crystal & system & functional & remark & result \\
\hline
Pca2₁ Hf0.5Zr0.5O2 with 12.5% Gd on cation sites, compensated by vacancies on 3.12% of O sites & clamped to the polar phase's (001) plane at -2% biaxial strain, in its own lowest orientation, one quasi-random Hf14Zr14Gd4O62 cell & r2SCAN & not checked against measurements; 4f levels left out & computed band gap (counting any defect levels) 4.22 eV \\
B3-type Zn0.67Mg0.33O with Ca at 8.33% cation-site occupancy & stress-free, one quasi-random Zn28Mg16Ca4O48 cell & HSE06 on r2SCAN+rVV10 geometries & this method missed its lab check & computed band gap (counting any defect levels) 3.39 eV \\
180° ferroelectric domain wall parallel to (010) in the polar orthorhombic (Pca2_1) phase of HfO2 & with the tetragonal pattern kept and the polar layers in register, strained across the polar axis by 0% along a and +1.5% along b & r2SCAN+rVV10 & not checked against measurements & computed band gap (of a single domain, on the supercell's k-mesh) 4.96 eV; computed band gap (with the walls, on the supercell's k-mesh) 4.81 eV; valence band edge relative to a single domain's 0.17 eV; conduction band edge relative to a single domain's 0.01 eV \\
tetragonal (P42/nmc) HfO2 with Sc on 6.25% of the cation sites and V on 6.25% of the cation sites & stress-free, one quasi-random Hf28Sc2V2O64 cell & HSE06 on r2SCAN+rVV10 geometries & not checked against measurements; the tetragonal cell is distorted, and is tetragonal only on average & computed band gap (counting any defect levels) 3.87 eV \\